Computed values

1. SiO2/Si(001) (model 2), Si atom (bonded to 1 O at 1.61 Å, 1 Cl at 2.26 Å and 2 Si at 2.39 to 2.40 Å; bonded to the added Cl; 1.5 Å into the Si from the interface) at a regular Si-Si bond with added Cl (charge +1; 1.5 Å into the Si from the interface) in a stack: r2SCAN ΔSCF on HSE06 geometries (remark: atoms' shifts narrowly missed their lab check; one small model of the interface; the named bond stays whole, and another breaks; the frozen core made Si's shifts 12% too large in test molecules) Si 2p XPS chemical shift from the mean binding energy inside the defect-free silicon 2.46 eV